Computed values

cubic PtSi [F-43m, no. 216], at 12 GPa | PET-MAD-S 1.6 (machine-learned potential) | enthalpy relative to the Pnma structure 587.9 meV/atom
PdSi [Pmmn], at 1.5 GPa | PET-OMat-S (machine-learned potential) | enthalpy relative to the Pnma structure 28.53 meV/atom
monoclinic Mg2SiO4 [C2/m, no. 12], at 7.5 GPa | DFT (r2SCAN) | enthalpy relative to the Pnma structure 247.4 meV/atom